elpasolite Rb2NaAlF6 (space group Fm-3m), Pb substituting for Al, 1 in 4; DFT-r2SCAN; lattice constant a 8.469 Å; mean distance from the doped site to its 6 nearest neighbours 2.184 Å; change in volume per atom 7.824 %
monoclinic SnPb5Te6 (space group P2/m, no. 10), Sb_Te (site 2 of 4), 1/12 substitution; PET-OMat-S (machine-learned potential); substitution energy 1.06 eV
cubic Cr3Si (space group Pm-3n, no. 223), Na_Cr, 1/24 substitution; SevenNet-l3i5 (machine-learned potential); substitution energy 3.66 eV
tetragonal AlCoY2 (110) (space group P4/mmm, no. 123), d_slab = 7.2 Å; DFT-PBEsol; density of states within about 0.2 eV of the Fermi level 0.957 states/eV per atom; spin polarisation near the Fermi level -4.18 %; largest spin moment on one atom 0.836 μB